[r2SCAN+rVV10] orthorhombic VF₅ (vanadium pentafluoride) (space group No. 19): valence-band separation Ev1 − Ev2 = 0.00 eV
[DFT (r2SCAN)] SrGeF6 (space group Fm-3m): valence-band separation Ev1 − Ev2 = 0.00 eV
[r2SCAN+rVV10] tetragonal Sr₈P₅Br (space group No. 82): valence-band separation Ev1 − Ev2 = 0.00 eV
[DFT (r2SCAN)] tetragonal Hf₂ZrNi₄Bi₄ (space group No. 121): valence-band separation Ev1 − Ev2 = 0.00 eV